{"compound": "HgZnSiSe2S2", "space_group": "P-4, tetragonal", "system": "biaxial ε_∥ = +3%, (110) plane", "method": "PBE+D3(BJ)", "computed E_g [eV]": 0.91}
{"compound": "B2NP", "space_group": "P3m1, trigonal", "method": "HSE06", "computed E_g [eV]": 1.00}